DFT results

BaYScZrO6 (R3) / r2SCAN / magnetization M: 0.00 Bohr magnetons per atom